reactant complex of the gas-phase reaction Hf(MeCp)2(CH3)2 + HOSiH2OSiH2OH → Hf(OSiH2OSiH2OH)(MeCp)(CH3)2 + MeCpH, singlet; path: direct proton transfer from the second OH; second reactant: a molecular model of a pair of neighbouring silanols; surface modeled: silica; MeCpH: 1-methylcyclopentadiene by ωB97X-D3(BJ) → H-C Mayer bond order (bond formed by the reaction) 0.00, H-O bond distance (bond that forms during the reaction) 2.18 Å, H-O Mayer bond order (bond formed by the reaction) 0.05